Simulation summary

Crystal	Space group	Method	Average DOS within approximately ±0.2 eV of the Fermi level [states/eV per atom]	Spin polarization ratio near the Fermi energy [%]	Highest spin moment of any atom [μ_B]
hexagonal Fe$_3$As	#194	r2SCAN	0.484	-32.72	2.763